TeSeO6 (C2); r²SCAN+D4; calculated band gap: 2.7 eV
Pb2P2S7 (C2), (001) surface, slab thickness = 7.3 Å; HSE06@PBE; calculated band gap: 3.0 eV
Al4B4N4SbAs3 (P-6m2); PBE+D3(BJ); calculated band gap: 0.4 eV
ordered Sn0.5Ge0.5Te (Cm), (010) surface, slab thickness = 4.3 Å; DFT (LDA); calculated band gap: 0.6 eV